| Formula | Symmetry | Case | Method | Result | experimental value |
|---|---|---|---|---|---|
| half-Heusler NiMnSb | - | - | GGA-PBE | a 5.901 Å; crystallographic density D_x 7.607 g/cm^3; mean nearest-neighbour distance 2.555 Å; minimum nearest-neighbour distance 2.555 Å | a = 5.9 Å (C1), density = 7530 kg/m³ (C1_b half-Heusler) |
| ordered Ga₀.₅Al₀.₅N | Pmn2₁, no. 31 | P_N (next to 3 Al and 1 Ga), 1 in 16 | GGA-PBEsol | a 3.191 Å; unit cell dimension b 5.513 Å; unit cell dimension c 5.174 Å; average distance from the impurity site to the 4 nearest atoms 2.228 Å; change in cell volume per atom 4.293 % | - |
| ordered Hf₀.₂₅Ti₀.₇₅O₂ | C222, no. 21 | - | DFT-LDA | a 5.362 Å; unit cell dimension b 9.759 Å; unit cell dimension c 5.368 Å | - |
| Sc2Ge2Te5 | P-3m1 | - | rev-vdW-DF2 | a 4.165 Å; unit cell dimension c 17.10 Å | - |
| ordered In₀.₇₅Ga₀.₂₅N | P3m1, no. 156 | - | GGA-PBE | a 3.486 Å; unit cell dimension c 11.35 Å | - |
| GeSi9 | Cm | In substituting for Si (site 3 of 9), 1 in 27 | r2SCAN meta-GGA | a 6.721 Å; unit cell dimension b 3.882 Å; unit cell dimension c 16.04 Å; average distance from the impurity site to the 4 nearest atoms 2.552 Å; change in cell volume per atom 1.836 % | - |
| A-type scandia | - | N_O (6-fold site), 11.1% N | GGA-PBEsol | a 3.363 Å; unit cell dimension c 5.534 Å; average distance from the impurity site to the 6 nearest atoms 2.385 Å; change in cell volume per atom 0.669 % | - |
| ordered Mg₀.₅Zn₀.₅O | Pmn2₁, no. 31 | N_O (next to 1 Mg and 3 Zn), under +1% of biaxial strain in the (001) plane ({100} on the underlying tetragonal axes), 25% N | GGA-PBEsol | a 3.301 Å; unit cell dimension b 5.527 Å; unit cell dimension c 5.519 Å; average distance from the impurity site to the 4 nearest atoms 1.990 Å; change in cell volume per atom 1.206 % | - |
| CaEu | P6̄m2, no. 187 | - | GGA-PBE | a 3.885 Å; unit cell dimension c 6.466 Å; crystallographic density D_x 3.773 g/cm^3; mean nearest-neighbour distance 3.885 Å; minimum nearest-neighbour distance 3.885 Å | - |
| B2 TaW | - | - | GGA-PBE | a 3.243 Å; crystallographic density D_x 17.76 g/cm^3; mean nearest-neighbour distance 2.809 Å; minimum nearest-neighbour distance 2.809 Å | - |
| tungsten disulphide (WS₂) | P6₃/mmc, no. 194 | I_S, 1 in 16 | PBE+D3(BJ) | a 3.164 Å; unit cell dimension c 12.44 Å; average distance from the impurity site to the 3 nearest atoms 2.799 Å; change in cell volume per atom 3.307 % | - |
| ZrTiS2Se2 | P-3m1 | - | PBE+D3(BJ) | a 3.562 Å; unit cell dimension c 11.61 Å | - |
| Ga3Al2Sb5 | Cm | - | GGA-PBEsol | a 7.516 Å; unit cell dimension b 4.342 Å; unit cell dimension c 17.86 Å | - |
| Zn2SeTe | P3m1 | - | GGA-PBEsol | a 4.132 Å; unit cell dimension c 6.792 Å; crystallographic density D_x 5.578 g/cm^3; mean nearest-neighbour distance 2.489 Å; average distance d_avg from Se to the 4 nearest atoms 2.483 Å | - |
| perovskite potassium magnesium trifluoride | - | Al_Mg, 1 in 7 | GGA-PBEsol | a 4.009 Å; average distance from the impurity site to the 6 nearest atoms 1.862 Å; change in cell volume per atom 1.869 % | - |
| HfZr3N4 | P-3m1 | Ti substituting for Zr (site 1 of 3), 16.7% Ti | GGA-PBEsol | a 3.125 Å; unit cell dimension c 21.54 Å; average distance from the impurity site to the 6 nearest atoms 2.194 Å; change in cell volume per atom -2.508 % | - |
| TaMoN₂ | P3m1, no. 156 | C_N (site 4 of 4), 6.25% C | GGA-PBE | a 2.907 Å; unit cell dimension c 11.55 Å; average distance from the impurity site to the 6 nearest atoms 2.184 Å; change in cell volume per atom 0.355 % | - |
| PtCo2Si6 | Immm | - | GGA-PBE | a 3.850 Å; unit cell dimension b 5.649 Å; unit cell dimension c 11.54 Å; crystallographic density D_x 6.373 g/cm^3; mean nearest-neighbour distance 2.346 Å; minimum nearest-neighbour distance 2.320 Å | - |
| α-LiAlO2 | R-3m | N substituting for O, under -0.75% of biaxial strain in the (0001) plane ({111} on the underlying cubic axes), 1 in 14 | GGA-PBEsol | a 2.782 Å; unit cell dimension c 14.17 Å; average distance from the impurity site to the 6 nearest atoms 2.020 Å; change in cell volume per atom -0.308 % | - |
| 3C-SiC | F-43m | N substituting for C, 1 in 27 | GGA-PBEsol | a 4.351 Å; average distance from the impurity site to the 4 nearest atoms 1.912 Å; change in cell volume per atom -0.527 % | - |
| ordered WS₁.₂₅Te₀.₇₅ | P3m1, no. 156 | Nb_W (site 4 of 4), 1 in 12 | PBE+D3(BJ) | a 3.276 Å; unit cell dimension c 25.32 Å; average distance from the impurity site to the 6 nearest atoms 2.465 Å; change in cell volume per atom -0.159 % | - |
| Sn₂CdSeTe₂ | P3m1, no. 156 | P_Se, 1 in 4 | r2SCAN meta-GGA | a 4.329 Å; unit cell dimension c 10.60 Å; average distance from the impurity site to the 6 nearest atoms 2.835 Å; change in cell volume per atom -2.026 % | - |
| SnSi₂Ge₃ | P3m1, no. 156 | Sb_Ge (site 1 of 3), 1 in 12 | GGA-PBEsol | a 4.090 Å; unit cell dimension c 10.01 Å; average distance from the impurity site to the 4 nearest atoms 2.644 Å; change in cell volume per atom 2.050 % | - |
| In₂Ga₃AlN₆ | P3m1, no. 156 | Cd_Ga (site 2 of 3), 8.33% Cd | GGA-PBEsol | a 3.291 Å; unit cell dimension c 16.26 Å; average distance from the impurity site to the 4 nearest atoms 2.180 Å; change in cell volume per atom 1.376 % | - |